First-principles data

* wurtzite GaN (P63mc), P_N-Fe_Ga associate, charge +1, C3v symmetry, local vibrational mode: the highest of 2, mainly a stretch of Fe-P, in a phonon gap: r²SCAN fraction of the mode's kinetic energy localized on the defect's P atom 0.71, fraction of the mode's kinetic energy on a Fe atom 2.16 Å from the defect's P atom 0.21, angle between the c axis and the displacement of the defect P atom 3 °
* corundum (Al2O3), Hf_Al-C_Al associate, charge +2, C3 symmetry, local vibrational mode: the 2nd highest of 2, mostly of atoms other than the defect's C: r²SCAN KE(O)/KE(mode) for O at 1.30 Å from defect C (maximum over 3 such atoms) 0.33, mode kinetic energy fraction on O at 1.30 Å from the defect C atom (2nd highest value among 3 such neighbors) 0.33, proportion of the vibrational mode's kinetic energy carried by an O neighbour 1.30 Å away from the C of the defect (3rd greatest share of 3 such neighbours) 0.33
* monoclinic HfO2 (P21/c), point defect O_i, charge 0, at a 3-fold site of O, C1 symmetry, local vibrational mode: the only one, mainly a stretch of O-O: r²SCAN fraction of the mode's kinetic energy on one O atom 1.48 Å from the defect O atom 0.51, fraction of the mode's kinetic energy localized on the defect's O atom 0.49
* InGaZnO4 (P2/m), H_i-V_Ga associate, Ga and Zn ordered in rows, charge -2, Cs symmetry, local vibrational mode: the 2nd highest of 3, a bend or wag of H across its bond to O: r²SCAN fraction of the mode's kinetic energy localized on the defect's H atom 0.94, fractional contribution to the kinetic energy of the mode from one oxygen atom located 0.98 Å from the defect hydrogen 0.04
* c-In2O3, H_i-C_O associate, charge -1, C1 symmetry, local vibrational mode: the 2nd highest of 4, a bend or wag of H across its bond to C: r²SCAN fraction of the mode's kinetic energy localized on the defect's H atom 0.97, angle of the mode eigenvector to a ⟨110⟩ axis at the defect's hydrogen atom 22 °
* β-Si3N4, H_i-Ti_Si associate, charge -1, Cs symmetry, local vibrational mode: the 7th highest of 8, mostly of atoms other than the defect's H, in a phonon gap: r²SCAN lower of the kinetic energy distribution (KED) fractions for the 2 silicon atoms 1.78 Å from the defect's hydrogen 0.04, fraction of the mode's kinetic energy on a Ti atom 1.73 Å from the defect's H atom 0.03
* wurtzite ZnO, point defect O_i, charge +1, C1 symmetry, local vibrational mode: the only one, mainly a stretch of O-O: r²SCAN fraction of the mode's kinetic energy localized on the defect's O atom 0.49, fraction of the mode's kinetic energy on one O atom 1.36 Å from the defect O atom 0.49, angle between the c axis and the displacement of the defect O atom 56 °
* 4H-SiC, H_i-N_C associate, 4H polytype, charge 0, Cs symmetry, local vibrational mode: the highest of 4: r²SCAN fraction of the mode's kinetic energy localized on the defect's H atom 0.97, angle between the c axis and the displacement of the defect H atom 90 °
* diamond cubic Si (Fd-3m), Sn on Si's site next to interstitial N, charge 0, Cs symmetry, local vibrational mode: the 3rd highest of 3, mostly of atoms other than the defect's N: r²SCAN fraction of the mode's kinetic energy on a Si atom 1.76 Å from the defect's N atom (larger fraction of 2 such atoms) 0.37, lower of the kinetic energy distribution (KED) fractions for the 2 silicon atoms 1.76 Å from the defect's nitrogen 0.26, fraction of the mode's kinetic energy on a Si atom 1.73 Å from the defect's N atom 0.15
* diamond-cubic Ge (Fd-3m), B on Ge's site next to Sn on Ge's site, at the measured lattice, charge -1, C3v symmetry, local vibrational mode: the highest of 2, 2-fold degenerate: r²SCAN fraction of the mode's kinetic energy localized on the defect's B atom 0.93, largest single-atom fractional contribution to the mode kinetic energy among the 3 Ge neighbors 2.13 Å away from the B of the defect 0.02, squared amplitude of the normalized mass-weighted eigenvector on a Ge atom 2.13 Å from the defect B, 2nd largest of 3 such values 0.02, 3rd highest kinetic energy distribution (KED) fraction among the 3 germanium atoms 2.13 Å from the defect's boron 0.02
* alpha-quartz SiO2, V_O-C_Si associate, charge +2, C1 symmetry, local vibrational mode: the 2nd highest of 2 found about its light atoms: r²SCAN (remark: further local modes may be missing) fraction of the mode's kinetic energy localized on the defect's C atom 0.67, fractional contribution to the kinetic energy of the mode from one oxygen atom located 1.29 Å from the defect carbon 0.16, fractional contribution to the kinetic energy of the mode from one oxygen atom located 1.28 Å from the defect carbon 0.11, angle between the c axis and the displacement of the defect C atom 57 °
* zinc-blende GaAs (F-43m), H_i-Si_As associate, charge 0, nearly C3v symmetry, local vibrational mode: the highest of 6, mainly a stretch of Si-H: r²SCAN fraction of the mode's kinetic energy localized on the defect's H atom 0.98, angle of the mode eigenvector to a ⟨111⟩ axis at the defect's hydrogen atom 0 °
* monoclinic ZrO2, H_i-V_O associate, charge -1, at a 4-fold site of O, C1 symmetry, local vibrational mode: the 2nd highest of 2: r²SCAN (remark: the structure may be metastable in r2SCAN) fraction of the mode's kinetic energy localized on the defect's H atom 0.94, fractional contribution to the kinetic energy of the mode from one oxygen atom located 2.32 Å from the defect hydrogen 0.03
* zinc-blende CdTe, point defect H_i, charge +1, C3v symmetry, local vibrational mode: the highest of 2, mainly a stretch of Te-H: r²SCAN fraction of the mode's kinetic energy localized on the defect's H atom 0.99, angle of the mode eigenvector to a ⟨111⟩ axis at the defect's hydrogen atom 0 °
* sinoite (Si2N2O), point defect B_Si, charge -1, C1 symmetry, local vibrational mode: the highest of 3, mostly of atoms other than the defect's B, in a phonon gap: r²SCAN fraction of the mode's kinetic energy on an N atom 1.61 Å from the defect's B (larger fraction of 2 such atoms) 0.34, kinetic energy distribution (KED) fraction for the more weakly contributing of 2 N atoms located 1.61 Å from the defect B 0.17, fractional contribution to the kinetic energy of the mode from one nitrogen atom located 1.60 Å from the defect boron 0.10, modal KE fraction (nearby Si, maximum of 3 values) 0.08, mode kinetic energy fraction on the 2nd-largest contributor of 3 nearby Si atoms 0.07, mode kinetic energy fraction on the 3rd-largest contributor of 3 nearby Si atoms 0.04
* HfSiO4 (I41/amd), H_i-N_O associate, charge +2, C1 symmetry, local vibrational mode: the 3rd highest of 4, an asymmetric O-N-Si stretch, in a phonon gap: r²SCAN fraction of the mode's kinetic energy localized on the defect's N atom 0.53, fractional contribution to the kinetic energy of the mode from one oxygen atom located 1.51 Å from the defect nitrogen 0.22, fraction of the mode's kinetic energy localized on the defect's H atom 0.10, fraction of the mode's kinetic energy on a Si atom 1.83 Å from the defect's N atom 0.06, angle between the c axis and the displacement of the defect N atom 81 °
* anatase (TiO2), H_i-Al_Ti associate, charge 0, C1 symmetry, local vibrational mode: the highest of 2, mainly a stretch of O-H: r²SCAN fraction of the mode's kinetic energy localized on the defect's H atom 0.94, fractional contribution to the kinetic energy of the mode from one oxygen atom located 0.98 Å from the defect hydrogen 0.06, angle between the c axis and the displacement of the defect H atom 82 °
* ordered Hf0.5Zr0.5O2 (Pc), Sr_Hf-N_O associate, polar orthorhombic phase, Hf and Zr in alternate (001) planes, charge 0, at a 3-fold site of O, C1 symmetry, local vibrational mode: the only one, mainly a stretch of O-N: r²SCAN fraction of the mode's kinetic energy localized on the defect's N atom 0.53, fractional contribution to the kinetic energy of the mode from one oxygen atom located 1.39 Å from the defect nitrogen 0.46
* zinc-blende Si0.5Ge0.5, point defect F_i, an ordered alloy, charge -1, C3v symmetry, local vibrational mode: the 3rd highest of 3, 2-fold degenerate, in a phonon gap: r²SCAN (remark: the cell may be too small; may depend on the cell's size and k-points) fraction of the mode's kinetic energy localized on the defect's F atom 0.67, fraction of the mode's kinetic energy on a nearby Ge atom (larger contribution of 2 such atoms) 0.05, normalised kinetic energy distribution (KED) weight of the Ge atom contributing less to the mode out of 2 nearby 0.05
* beta-Ga2O3 (C2/m), Si on Ga's site next to interstitial H, charge 0, at a 4-fold site of Ga, C1 symmetry, local vibrational mode: the 3rd highest of 5, a bend or wag of H across its bonds to Si and Ga: r²SCAN fraction of the mode's kinetic energy localized on the defect's H atom 0.93, fractional contribution to the kinetic energy of the mode from one oxygen atom located 1.70 Å from the defect silicon 0.03, fractional contribution to the kinetic energy of the mode from one oxygen atom located 1.73 Å from the defect silicon 0.02
* C (Fd-3m), Be on C's site next to interstitial H, charge -1, Cs symmetry, local vibrational mode: the highest of 3: r²SCAN fraction of the mode's kinetic energy localized on the defect's H atom 0.93, fraction of the mode's kinetic energy localized on the defect's Be atom 0.04, angle of the mode eigenvector to a ⟨111⟩ axis at the defect's hydrogen atom 21 °